When delafossite AlAuO2 (R-3m) is calculated with SevenNet-0 (machine-learned potential) (remark: without LO-TO splitting), the highest phonon wavenumber at q = 0 (without LO–TO splitting) is 659 cm-1.